## 4H-SiC in P63mc, Sc on Si's site next to Si on C's site, 4H polytype, charge +4, Cs symmetry, atom: the defect's Si, with 4 C, 1 Sc and 3 Si as neighbours
HSE06 at r2SCAN's lattice results
remark: further local modes may be missing
highest single-atom vibrational wavenumber with all other atoms frozen: 579 cm⁻¹